Simulation summary

| Formula | Case | Functional | Remark | Result |
|---|---|---|---|---|
| α-quartz SiO2(0001), bare and siloxane-reconstructed | band of the rock of CH3 bonded to N (the 3rd highest in wavenumber of 4 such; one mode per cell) at the reacting site after the step SiMe3(NMe2) → SiMe3* + NMe2*, 1.4 nm² cell | DFT (PBEsol) | such values missed their lab check in r2SCAN+rVV10; the product may have lower forms | harmonic wavenumber 1070 cm-1 |
| Si(001)-2×1 surface without adsorbates | band of the wag of GeH2 bonded to Ge (mixed with the rock of GeH2 bonded to Ge; the lower in wavenumber of 2 such; one mode per cell) at the reacting site after the step Ge2H6(g) → Ge2H5* + H* (at the two atoms of one dimer (bare Ge and bare Ge)), 2.4 nm² cell | rev-vdW-DF2 | the product may have lower forms | harmonic wavenumber 461 cm-1 |
| hexagonal GeO2 | B incorporated on the Ge sublattice (B_Ge), charge -1, C2 symmetry, local vibrational mode: the highest of 4, in a phonon gap | RPBE at r2SCAN's lattice | its lab check passed, but had no case like this | harmonic wavenumber 768 cm-1 |
| OH-terminated amorphous HfO2 (6.7 OH nm⁻²) | band of the antisymmetric Hf-O stretch of OH bonded to two Hf (mixed with the bend of OH bonded to two Hf; symmetric Hf-O stretch of OH bonded to two Hf; 2 modes per cell) at the reacting site after the step O-H* + O-HfCl3* → (O)2HfCl2* + HCl (earlier: HfCl4 binds at O-H and loses Cl as HCl), 1.2 nm² cell | DFT (PBEsol) | such values missed their lab check in r2SCAN+rVV10; one small patch, and a learned potential made the glass; the product may have lower forms; less sure, as it couples to atoms that were held | intensity-weighted mean harmonic frequency 516 cm-1 |
| bare ruthenium (0001) substrate | band of the antisymmetric deformation of CH3 bonded to three Ru (6 modes per cell) at the reacting site after the step AlMe2* → AlMe* + Me* (earlier: AlMe3 monomer dissociates at its bond to Me), 1.0 nm² cell | DFT (PBEsol) | such values missed their lab check in r2SCAN+rVV10; one Me had left the Al atom beforehand, which the equation doesn't show; the product may have lower forms | intensity-weighted mean harmonic frequency 1223 cm-1 |
| β-Si3N4(0001) surface terminated with 6.0 NH2 and 6.0 NH per nm² | band of the symmetric N-H stretch of hydrogen-bonded NH2 bonded to Si (one mode per cell) at the reacting site after the step N-H* + RuCp2 → N-Ru(C5H5)* + CpH, 1.5 nm² cell | DFT (PBEsol) | such values missed their lab check in r2SCAN+rVV10; the product may have lower forms | harmonic wavenumber 3318 cm-1 |
| OH-terminated amorphous InGaZnO4 (6.9 OH nm⁻²) | band of the scissor of SiH2 bonded to two O (mixed with the bend of OH bonded to Ga and In; one mode per cell) at the reacting site after the step O-SiH2(NEt2)* + H2O → O-SiH2(OH)* + HNEt2 (earlier: SiH2(NEt2)2 binds at O-H and loses NEt2 as HNEt2), 1.2 nm² cell | DFT (PBEsol) | such values missed their lab check in r2SCAN+rVV10; one small patch, and a learned potential made the glass; the product may have lower forms | harmonic wavenumber 987 cm-1 |